First-principles data

- 1T-VSe$_{2}$ in P$\bar{3}$m1, dilute Ga impurity: r2SCAN+rVV10 (remark: it replaces V; with a chemical potential of -2.55 eV for the replaced atom) solution energy relative to the elemental solute -0.58 eV
- Ti$_{2}$AlN in P6$_{3}$/mmc, dilute Mg impurity: r2SCAN meta-GGA (remark: it replaces Al; with a chemical potential of -0.78 eV for the replaced atom) solution energy relative to the elemental solute 0.42 eV
- MnCo$_{2}$Ga$_{8}$ in Cmmm, dilute In impurity: r2SCAN meta-GGA (remark: it replaces Ga; with a chemical potential of -0.08 eV for the replaced atom) solution energy relative to the elemental solute 0.16 eV
- AuSn$_{2}$ in Pbca, dilute P impurity: r2SCAN meta-GGA (remark: it replaces Sn; with a chemical potential of 0.0 eV for the replaced atom) solution energy relative to the elemental solute 0.54 eV
- L10 CoPt in P4/mmm, dilute Bi impurity: r2SCAN meta-GGA (remark: it replaces Co; with a chemical potential of -0.1 eV for the replaced atom) solution energy relative to the elemental solute 1.28 eV
- B2 PdIn, dilute Cu impurity: r2SCAN meta-GGA (remark: it replaces In; with a chemical potential of -0.49 eV for the replaced atom) solution energy relative to the elemental solute 0.27 eV
- La3HfBi5 in P63/mcm, dilute Sn solute: r2SCAN+rVV10 (remark: it replaces Bi; with a chemical potential of -0.48 eV for the replaced atom) solution energy relative to the elemental solute -0.12 eV
- rock-salt SnTe in Fm$\bar{3}$m, dilute Al impurity: r2SCAN+rVV10 (remark: it replaces Sn; with a chemical potential of -0.49 eV for the replaced atom) solution energy relative to the elemental solute 0.01 eV
- Ru$_{3}$IrO$_{8}$ in Immm, dilute Co impurity: r2SCAN meta-GGA (remark: it replaces Ru; with a chemical potential of -1.38 eV for the replaced atom) solution energy relative to the elemental solute -1.28 eV
- Mo$_{2}$C in P$\bar{3}$1m, dilute Ta replacing Mo: r2SCAN meta-GGA (remark: with a chemical potential of -0.02 eV for the replaced atom) solution energy relative to the elemental solute -0.96 eV
- cubic TaC, dilute W impurity: r2SCAN meta-GGA (remark: it replaces Ta; with a chemical potential of -1.38 eV for the replaced atom) solution energy relative to the elemental solute 0.46 eV
- Ca3Rh8B6 in Fmmm, dilute O solute on B's site: r2SCAN meta-GGA (remark: with a chemical potential of -1.11 eV for the replaced atom) solution energy relative to the elemental solute -2.79 eV